Simulation summary

Compound	Symmetry	System	Method	Remark	Result
Zr3Nb4N7	Cm, monoclinic	neutral nitrogen vacancy (VN) (site 7 of 7), supercell of 42 atoms	r2SCAN meta-GGA	-	density of states within about 0.4 eV of the Fermi level 0.306 states/eV per atom
Mg4Bi3	I-43d	neutral Bi interstitial, 28-atom cell	HSE12s+SOC	-	density of states within about 0.4 eV of the Fermi level 0.255 states/eV per atom
Pt3In2	P6_3/mmc, hexagonal	mercury on the indium site (HgIn) (site 2 of 3), on 1 of 16 sublattice sites	GGA-PBEsol	-	density of states within about 0.4 eV of the Fermi level 0.284 states/eV per atom
MoRuRhCo	Pmm2, orthorhombic	-	HSE06 hybrid DFT	-	density of states within about 0.4 eV of the Fermi level 0.499 states/eV per atom; energy of mixing from MoRu2Co and MoRh2Co in the Pmm2 structure 92.01 meV/atom
HfSeTe	Pm, monoclinic	-	r²SCAN+rVV10+SOC	-	density of states within about 0.4 eV of the Fermi level 0.150 states/eV per atom
HfZrTa2Ge2	I4mm	-	r2SCAN meta-GGA	-	density of states within about 0.4 eV of the Fermi level 0.440 states/eV per atom
Ti2NAs	P6_3/mmc, hexagonal	lead on the titanium site (PbTi), on 1 of 16 sublattice sites	HSE06 hybrid DFT	-	density of states within about 0.4 eV of the Fermi level 0.319 states/eV per atom
Ti2RhPtGa2	P-6m2, hexagonal	niobium on the titanium site (NbTi), 16.7% Nb-doped	GGA-PBEsol	-	density of states within about 0.4 eV of the Fermi level 0.562 states/eV per atom
Hf2VC3	P-3m1	N substituting for C (next to 3 Hf and 3 V), 1 in 12	r2SCAN meta-GGA	-	density of states within about 0.4 eV of the Fermi level 0.326 states/eV per atom
2H-TaS2	P63/mmc	Sn substituting for Ta, 1 in 8	rev-vdW-DF2	doubtful: the cells may differ in a second way, such as a distortion that only some of them made, so their differences needn't come from the stated change	density of states within about 0.4 eV of the Fermi level 0.523 states/eV per atom
Sr3HfFe2O9	P-3m1, trigonal	ruthenium on the iron site (RuFe), on 1 of 6 sublattice sites	GGA-PBEsol	-	density of states within about 0.4 eV of the Fermi level 0.316 states/eV per atom; spin polarisation near the Fermi level -21.12 %; net spin moment of the cell 16.01 μB
NbV4Pt5	P4/mmm, tetragonal	gold on the platinum site (Au_Pt) (site 3 of 3), 10% Au-doped	TM	-	density of states within about 0.4 eV of the Fermi level 0.841 states/eV per atom
TaMoCuAl8	Cm	neutral Al vacancy (next to 8 Al, 1 Mo and 3 Ta), 33-atom cell	HSE06 hybrid DFT	-	density of states within about 0.4 eV of the Fermi level 0.236 states/eV per atom
La2AlGe2	P4/mbm	-	r²SCAN-L	-	density of states within about 0.4 eV of the Fermi level 0.501 states/eV per atom
pentacopper silicide	Cm, monoclinic	aluminum on the silicon site (AlSi), on 1 of 6 sublattice sites	GGA-PBEsol	-	density of states within about 0.4 eV of the Fermi level 0.296 states/eV per atom
TiTaCo4Ni2	Pmm2, orthorhombic	-	r2SCAN meta-GGA	doubtful	density of states within about 0.4 eV of the Fermi level 0.506 states/eV per atom; spin polarisation near the Fermi level -80.52 %; largest spin moment on one atom 1.170 μB
SrPd2Sb	Pnma, orthorhombic	-	HSE06 hybrid DFT	-	density of states within about 0.4 eV of the Fermi level 0.237 states/eV per atom
CaScS2	R-3m, rhombohedral	neutral calcium vacancy (VCa), supercell of 28 atoms	HSE06 hybrid DFT	-	density of states within about 0.4 eV of the Fermi level 0.317 states/eV per atom
TaMo11Ir4	P1, triclinic	far configuration	HSE06 hybrid DFT	-	density of states within about 0.4 eV of the Fermi level 0.796 states/eV per atom
CaCo2Si2N	I4/mmm, tetragonal	phosphorus on the nitrogen site (PN), on 1 of 5 sublattice sites	GGA-PBEsol	-	density of states within about 0.4 eV of the Fermi level 0.433 states/eV per atom
HfZrN2	Pmmn, orthorhombic	neutral hafnium vacancy (VHf), supercell of 32 atoms	v2-sregTM	-	density of states within about 0.4 eV of the Fermi level 0.275 states/eV per atom
LaScGa6	P4/mmm, tetragonal	neutral scandium vacancy (VSc), supercell of 32 atoms	r2SCAN meta-GGA	-	density of states within about 0.4 eV of the Fermi level 0.440 states/eV per atom
La4Ru4SnGeSi2	I4mm, tetragonal	-	optB88-vdW	-	density of states within about 0.4 eV of the Fermi level 0.712 states/eV per atom
SrLaIr	P2_1/m, monoclinic	-	v2-sregTM	-	density of states within about 0.4 eV of the Fermi level 0.572 states/eV per atom